Calculated properties

tetragonal Cu4HfTe4 (I-42m, tetragonal)
functional: HSE06, on the structure from r²SCAN+rVV10
HSE06 electronic dielectric constant: 8.54

monoclinic FeV2O6 (C2/c, monoclinic)
functional: HSE06, on the structure from r²SCAN+U
HSE06 electronic dielectric constant: 4.30

FeO (C2/c)
functional: HSE06, on the structure from r²SCAN+U
HSE06 electronic dielectric constant: 4.90
experimental value: FeO (Fm-3m): electronic permittivity 11.13 (298 K, IR reflectivity)

monoclinic Zn2Te3O8 (C2/c, monoclinic)
functional: HSE06, on the structure from r²SCAN
HSE06 electronic dielectric constant: 3.85

triclinic V2Si2O7 (P-1, triclinic)
functional: HSE06, on the structure from r²SCAN+U
HSE06 electronic dielectric constant: 3.54

orthorhombic CaHfO3 (Pnma)
functional: HSE06, on the structure from r²SCAN
HSE06 electronic dielectric constant: 3.86

monoclinic Na2ZnO2 (P2_1/c, monoclinic)
functional: HSE06, on the structure from r²SCAN
HSE06 electronic dielectric constant: 3.01

GaAl2Sb3 (Cc)
functional: HSE06, on the structure from r²SCANh
HSE06 electronic dielectric constant: 11.02

Fe9O10 (P-1)
functional: HSE06, on the structure from r²SCAN+U
HSE06 electronic dielectric constant: 5.72

Cu2ZrSeS2 (C2/m)
functional: HSE06, on the structure from r²SCAN
HSE06 electronic dielectric constant: 7.81

monoclinic CsSbS2 (P2_1/c, monoclinic)
functional: HSE06, on the structure from r²SCAN+rVV10
HSE06 electronic dielectric constant: 5.08

triclinic ordered Hf0.75Zr0.25O2 (P1, triclinic)
functional: HSE06, on the structure from r²SCAN
HSE06 electronic dielectric constant: 4.49